Computed values

compound & symmetry & system & method & E$_{vac}$ − E$_{VBM}$ [eV] \\
\hline
Cd2Zn3S4Se & Imm2 & (100) surface, 5.9 Å film & GGA-PBEsol & 5.73 \\
CsCNSe & Pnma & (100)-oriented surface, 12.1 Å thick film & SCAN+rVV10 & 5.56 \\